Q: What does rev-vdW-DF2 give for VMo2TaO8 (P3m1, No. 156)?
A: The formation energy is -2.2 eV per atom.

Task: estimate the MS0 result for AgCd2InSe4 (I-42m, No. 121).
Answer: formation energy -0.5 eV per atom

Q: What does N12 give for Ge2Pb7C3 (Cm, No. 8) (remark: doubtful: it includes the strain energy of another functional's geometry)?
A: The formation energy is 0.8 eV per atom.

Q: What does PET-OMat-S (machine-learned potential) give for ordered Cd0.875Hg0.125Se0.875Te0.125 (P3m1, No. 156)?
A: The formation energy is -0.5 eV per atom.